Compound  Space group  Functional  Remark  Highest-frequency Γ mode without LO–TO splitting [cm-1]
chalcopyrite zinc tin diphosphide  -  r2SCAN+rVV10  without LO-TO splitting  360
CdCl2  R-3m  LAK  without LO-TO splitting  224